Calculated properties

[HSE06] diamond cubic silicon [Fd-3m, No. 227], Bi-N pair (Bi(Si)–N(i)) (remark: shallow levels aren't counted): maximum stable defect charge q = 2 e, lowest stable charge state q_min = 0 e
[HSE06] hexagonal gallium nitride, C-Cd pair (CN–CdGa) (remark: C_N–Cd_Ga(+4) may not be converged; shallow levels aren't counted): maximum stable defect charge q = 4 e
[HSE06] 4H-SiC [P63mc], F on C's site next to Ti on Si's site (remark: shallow levels aren't counted): maximum stable defect charge q = 3 e, lowest stable charge state q_min = -1 e
[HSE06] bixbyite In2O3 [Ia-3], Si on In's site next to interstitial O (remark: shallow levels aren't counted): maximum stable defect charge q = 3 e, lowest stable charge state q_min = -1 e